Computed values

Calculations on ferroelectric orthorhombic (Pca2_1) HfO2 with 3.12% uncompensated oxygen vacancies (per O site) ((111) film at -2% biaxial strain, Hf32O62 cell, uniform polarization reversal with oxygen crossing the cation planes, through Pbcm) with r²SCAN (remark: not checked against measurements) yield an energy barrier to polarisation reversal, ΔE_b of 146.8 meV per formula unit, an energy of the switched state referenced to the as-built state, dopants staying on the same sites of 0.0 meV per formula unit and a c-axis spontaneous polarization, half the polarization change on switching of 66.2 μC/cm2.
With ωB97X-D3(BJ), we obtain for the gas-phase silylation AlH(CH3)2 + Si2H6 → AlH(SiH3)(CH3) + SiH3CH3 a d(Al–Si) of the new bond in the first product of 2.44 Å, a MBO of the newly formed Al–Si bond in product 1 of 0.92, a q_Hirshfeld(Al) in product 1 of 0.47 e, a length of the new silicon–carbon bond in the second reaction product of 1.87 Å, a Mayer bond index for the Si-C bond formed in the second product of 1.10 and a Hirshfeld charge on Si in the second product of 0.31 e.
Calculations on C_{Ga} in AsGa (charge state -1, free-carrier scattering neglected) with HSE06 (partly with r²SCAN force constants) + T-matrix and Boltzmann transport (remark: the same calculation in r2SCAN missed its lab check on dopants that give free carriers; the defect's scattering is probably a little low; from a small supercell, whose images affect the defect strongly; the force constants are rough) yield a 300 K lattice thermal conductivity at a defect density of 1E17 cm-3 of 46.1 W m⁻¹ K⁻¹, a κ_ph (T = 300 K, n_def = 1 × 10¹⁸ cm⁻³) of 45.5 W m⁻¹ K⁻¹, a phonon thermal conductivity at 300 K and a defect density of 1 × 10¹⁹ cm⁻³ of 40.3 W m⁻¹ K⁻¹, a κ_L at 300 K with 1 × 10²⁰ defects/cm³ of 22.7 W m⁻¹ K⁻¹ and a lattice thermal conductivity κ_L (300 K, 1e21 defects/cm³) of 7.88 W m⁻¹ K⁻¹.
With PBEsol on rescaled r²SCAN geometries, we obtain for F_{i} in CTa (space group Fm-3m, cubic) (energetically most favorable site, F dislodges C and takes its place, 6 Ta and 4 C around F, host C moved off regular sites, for HF decomposing to dissolved F and free H2) (remark: not checked against measurements) a solution energy E_sol excluding zero-point energy of 5.68 eV and a solution energy including r2SCAN zero-point energy of 5.62 eV.
Calculations on H hopping between interstitial positions in Ge (path: the lowest for long-range travel, charge -1) with r²SCAN (remark: this method missed its lab check) yield a migration energy E_m at ΔV/V_0 = -1.5% (hydrostatic) of 0.569 eV, a migration energy E_m at ΔV/V_0 = +1.5% (hydrostatic) of 0.564 eV, an E_m at -2% biaxial (001) in-plane strain, most favourable orientation of 0.545 eV, an E_m at +2% biaxial (001) in-plane strain, most favourable orientation of 0.515 eV, a minimum hopping barrier among orientations at ε = -1% under uniaxial stress σ ∥ [110] of 0.550 eV and a minimum hopping barrier among orientations at ε = +1% under uniaxial stress σ ∥ [110] of 0.540 eV.
Calculations on S-doped Σ5 (001) twist grain boundary in fcc Cu (solute concentration at the boundary of 1 atom/0.64 nm²) with r²SCAN (remark: this method missed its lab check) yield an E_seg at the most favorable segregation site, relative to a substitutional site in bulk Cu (negative if bound) of -0.70 eV.
With binary-encounter-Bethe (BEB) theory on Hartree-Fock orbitals with an ωB97M-V threshold, we obtain for gaseous BeMe2 (name: dimethylberyllium) (remark: not checked against measurements) a total cross section for ionization by electron impact at 12 eV of 0.184 Å², a total cross section for ionization by electron impact at 15 eV of 0.966 Å², a total cross section for ionization by electron impact at 20 eV of 3.04 Å², a total cross section for ionization by electron impact at 30 eV of 5.72 Å², a total cross section for ionization by electron impact at 50 eV of 7.76 Å² and a total cross section for ionization by electron impact at 70 eV of 8.08 Å².
Calculations on the self-trapped-hole peroxide state (q = +2) in a-In-Ga-Zn-O with In:Ga:Zn = 2:3:1 (on atoms within a few Å of an O site at the top of the valence band, originally bonded to Ga at 1.79 Å, In at 2.06 Å) with HISS (remark: a learned potential made the glass; not checked against measurements, and a related check on crystals missed; one site in one model) yield a (2+/0) CTL below the CBM of 1.88 eV and a (2+/0) CTL above the VBM of 1.76 eV.
Calculations on Al3Y (space group P63/mmc, hexagonal) (Y excess of 0.2 at.%) with r²SCAN + dilute-defect thermodynamics (remark: this method missed its lab check on diffusion in compounds; a lower path may exist) yield an effective activation energy for Y-vacancy-mediated diffusion in the basal plane at 300 °C (formation + migration) of 7.70 eV, a Q_2V,eff (⟂ c, 300 °C), E_f,2V + E_m,2V of 7.19 eV and a basal-plane apparent activation energy for diffusion by the Y interstitial mechanism at 300 °C, formation plus migration of 4.83 eV.
Calculations on the reaction AlH(EtCp)* → Al(EtCp)* + H* on Al/Ir-terminated IrAl(110) with r²SCAN+rVV10//rev-vdW-DF2 (remark: this method puts whole depositions too far uphill) yield a Δ_rE for separately adsorbed species of -0.50 eV.
With HSE06 on r²SCAN geometries, we obtain for an O atom (bonded to 1 In and 2 Ga at 1.83 to 2.16 Å) (the higher in coupling of 2 such) in amorphous 1:4:1 indium-gallium-zinc oxide (defect-free quenched configuration #1) (remark: such values missed their lab check; a learned potential made the glass) a nuclear quadrupole coupling constant C_Q of ¹⁷O of 5.62 MHz.
Calculations on SrPtSb (space group P-6m2) (r2SCAN structure) with HSE06 + Boltzmann transport with a constant mean free path (remark: not checked against measurements; without dispersion, so weakly bound layers or chains may lie too far apart) yield a Δρ_⊥/ρ_0 (orbital, averaged over three axes, Bλ = 100 T·nm) of 0.13 %, a Δρ_⊥/ρ_0 (orbital, averaged over three axes, Bλ = 1000 T·nm) of 8.2 %, a longitudinal orbital MR (three-axis average, field × mean free path = 100 T nm) of 0.031 % and a longitudinal orbital MR (three-axis average, field × mean free path = 1000 T nm) of 1.9 %.
Calculations on an N atom (bonded to 2 C and Al) of intact adsorbed Al(NMe2)3 on bare Si(100), with buckled dimers (p(2×2)) (coverage 0.85 per nm²) with PBEsol ΔSCF on r²SCAN+rVV10 geometries (remark: not checked against measurements) yield a N 1s XPS chemical shift from N bound to 2 C and one Al in gas-phase Al[N(CH3)2]3 of -0.16 eV.
With PBEsol on HSE06 geometries, we obtain for the La_{Hf}–Vac_{O} complex in m-HfO2 (charge 0, spin 1/2, on the O site with 3 Hf at a mean 2.08 Å, about C1 symmetry, nucleus: Hf with 6 O at 2.06 to 2.17 Å, with the most spin) (remark: hardly checked against measurements for such a metal; the orbital term is left out, and may be large; the isotropic part lacks core polarization) an A_iso(¹⁷⁷Hf) of 168 MHz and an axial part (A∥ − A_iso)/2 of the ¹⁷⁷Hf hyperfine tensor of 12.5 MHz.
Calculations on Bi at an Pd site in a-Pd78Cu6Si16 (average over sites) with r²SCAN (remark: not checked against measurements; a learned potential made the glass; only 2 sites gave a value; sites were chosen for an easy hop of the host's atom) yield a dopant–vacancy pair binding energy, adjacent Pd vacancy, positive if attractive of 0.27 eV and a migration barrier into a neighboring Pd vacancy of 0.51 eV.
Calculations on a free-standing (101) slab of polar orthorhombic (Pca21) ZrO2 with 8 cation layers (polar direction c, strained +1.5% along both in-plane directions, no surface passivation) with r²SCAN+rVV10 (remark: not checked against measurements; it may have no barrier to the lower form; only metastable) yield a cation interlayer distance d_7,8, counted from the positive polar face of 1.472 Å.
With r²SCAN, we obtain for a Ga atom (bonded to 5 O; 3.81 Å from the defect) at an O vacancy (charge +2; the missing O was bonded to 2 Ga and 2 Zn; nearest metals Ga at 2.2 Å, Ga at 2.4 Å, Zn at 2.5 Å, Zn at 2.7 Å and Ga at 3.0 Å) in amorphous Ga-Zn oxide (Ga:Zn = 5:1) (remark: not checked against measurements; a learned potential made the glass; includes a lasting rearrangement of the glass; without the cell's charged background, about 0.2 eV higher per unit of positive charge; with the core hole its sign may differ) an initial-state Ga 1s core-level binding energy shift relative to the Ga average in the defect-free film of 0.28 eV and an initial-state ΔBE(Ga 1s) vs. the same atom without the defect of 0.33 eV.
With HSE06 ΔSCF on r²SCAN+rVV10 geometries, we obtain for an N atom (in C2H8NOSi; bonded to 2 C and Si) of the adsorbed product of the step O-SiH(NMe2)2* + H2O → O-SiH(NMe2)(OH)* + HNMe2 (earlier: SiH(NMe2)3 binds at O-H and loses NMe2 as HNMe2) on a-SiO2 (4.1 OH/nm²) (θ = 0.69 nm⁻²) (remark: not checked against measurements; one small patch, and a learned potential made the glass; the surface is metastable, as it has a lower form; the product may have lower forms) a N 1s core-electron binding energy shift (ΔCEBE) from N attached to 2 C and one Si in gaseous (Me2N)3SiH of 0.42 eV.
With ωB97M-V//ωB97X-D3(BJ), we obtain for the breakup of the free negative ion CoF2(OH)⁻ into CoF(OH)⁻ and F fragments (remark: not checked against measurements) a ΔE_diss(0 K) of 4.81 eV.
With rev-vdW-DF2, we obtain for CH2CHCHCH2O* + O* → CH2CHCHCHO* + OH* on Ru(0001) (remark: not checked against measurements) a Δ_rE for separately adsorbed species of 0.28 eV.
With RPBE//rev-vdW-DF2, we obtain for the reaction ScI3* + H* → ScI2* + HI* on Sc/Si-terminated ScSi(010) (axes c < a < b) (remark: close to its periodic image, so may depend on the cell's size; no saddle, and the path may rise further) a barrier along the proposed path, relative to the separately adsorbed reactants of 2.78 eV.
With DD-r²SCAN, we obtain for S_{O} in GaInO4Zn (space group P2/m, monoclinic) (cation-ordered structure, O site coordinated by 1 Ga + 3 In, average distance 2.15 Å, total magnetic moment 0 μB for q = +6 and 1 μB for q = +5, metastable configuration for q = +6) (remark: it has rearranged away from the named sites; the same atoms are lower as another defect; one charge is never the lowest (negative U); an unsure charge correction; such values missed their lab check) a ΔE_rel at q = +6, initial geometry q = +5 of 2.36 eV, a Huang–Rhys factor S for relaxation in charge state +6 from the geometry of charge state +5 of 72, an effective phonon frequency ħΩ for charge state +6 in the +6/+5 configuration coordinate diagram of 31 meV and an effective phonon frequency ħΩ for charge state +5 in the +6/+5 configuration coordinate diagram of 26 meV.
Calculations on the reaction RuCp2 → C10H9Ru* + H* (by C-H scission, with the H going to the surface's N; RuCp2 = bis(cyclopentadienyl)ruthenium) at a full inhibitor layer of bis(dimethylamino)dimethylsilane (bound by SiMe2(NMe2)2 → SiC4H12N* + C2H6N*; 1.1 per nm²) on clean TiN(100) (10 Pa gas pressure, 1.78 nm² cell) with transition-state theory on rev-vdW-DF2//r²SCAN+rVV10 (remark: not checked against measurements; its electronic state is in doubt; with estimated vibrations) yield a log10 of the rate constant from the adsorbed state in s⁻¹ at 250 °C of -1.4.
With r²SCAN+rVV10, we obtain for a Si dangling bond (backed by one Ge, one O and one Si) near the interface of HfO2/SiO2 on Si0.75Ge0.25(001) strained to Si (0.6 Å into the Si0.75Ge0.25 from interface 1, the upper (001) face of Si0.75Ge0.25 against SiO2, total charge 0, reaction: Si-H + NH3 → Si-NH2 + H2) (remark: one path at one site in one model; an end point may not be fully relaxed; not checked against measurements) a barrier for the forward reaction of 3.66 eV.
Calculations on the aqueous cleavage of the Si-O bond of Si(OSiH3)2F-OSiH3 (a cluster model of SiO2) by H2SO4 (3 further explicit waters, etchant at 1 mol/L, its parts already together, associative path) with r²SCAN-D4/SMD//B3LYP-D4 (remark: this method missed its lab check; in ωB97M-V/SMD it lies below a neighboring minimum, so is no barrier from that side) yield a ΔG‡(TS2, H transfer) measured from the separated reactants at 25 °C of 65.5 kJ mol⁻¹ and a relative Gibbs energy of TS3 (Si-O scission, 25 °C, separated reactants = 0) of 74.7 kJ mol⁻¹.
Calculations on the isolated neutral Si–Y diatomic system (CM-frame energies, classical scattering off the repulsive wall of the lowest electronic state found) with scalar-relativistic CCSD(T) (remark: not checked against measurements; less sure, as one determinant describes the pair poorly) yield a MTCS at 100 eV of 3.95 Å², a MTCS at 300 eV of 2.28 Å², a MTCS at 1000 eV of 1.08 Å² and a MTCS at 3000 eV of 0.506 Å².
With rev-vdW-DF2, we obtain for the reaction SiFCH3* → SiCH3* + F* on Ni/Si-terminated NiSi(111) (remark: not checked against measurements) a Δ_rE for separately adsorbed species of -0.84 eV.
Calculations on the etch step (*Ge)2GeF2 + HF(g) → (*Ge)GeF3 + *GeH (HF breaking the Ge-Ge back bond; once the site has reacted with 1 HF) on Si0.5Ge0.5(100)-(2×1) with one H per dimer atom (1.22 nm² supercell) with ωB97M-V//r²SCAN+rVV10 (remark: not checked against measurements; one random arrangement of the alloy) yield an adsorption energy before reaction (negative if bound) of -0.44 eV and a reaction energy referenced to the separated reactants of -0.13 eV.
With r²SCAN+rVV10, we obtain for a shorted capacitor of polar (Pca21) Hf0.5Zr0.5O2 (001) between Mo(110) electrodes (8 cation planes thick, ordered alloy, bcc Mo strained to fit the film, abrupt single-domain model, polarization counted from cubic fluorite, with La in place of all the outermost cations and 1/2 O removed for each outermost cation at its top interface, at the top electrode) (remark: this method missed its lab check; includes any change in the interface's bonding) a switching-induced shift of the electron injection barrier (P away from minus toward the electrode) of 0.77 eV, an electron barrier change ΔΦ_n upon switching, scaled to the thick-film limit (polarization away from the electrode minus toward it) of 0.85 eV and an effective electrode screening length (λ_eff) of 0.069 Å.
With PW6B95-D3(BJ)//ωB97X-D3(BJ) (ωB97X-V for some structures), we obtain for the gas-phase reaction MoOCl4 + Si(OH)(CH3)(OSiH3)2 → Mo(OSi(CH3)(OSiH3)2)(OH)Cl4 (second reactant: a molecular model of a silanol beside a methyl; surface modeled: a low-k organosilicate) (remark: not checked against measurements) an enthalpy barrier at 298 K with respect to the free reactants on the singlet potential energy surface of 76.8 kJ mol⁻¹.
With HSE, we obtain for a-In-W-O with an In:W atomic ratio of 5:1 (remark: a learned potential made the glass; not checked against measurements) a mean electron effective mass, m_e* of 0.353 m₀.
With DLPNO-CCSD(T)/CBS//B3LYP-D4 plus ωB97M-V/SMD solvation, we obtain for the reaction Si(NH2)(NHSiH3)3 + H2O → NH3 + Si(OH)(NHSiH3)3 in aqueous solution (purely implicit solvation in pure water, undissociated molecules at 1 M) (remark: checked against only a few measurements) a Δ_rG(25 °C) of -50.1 kJ mol⁻¹.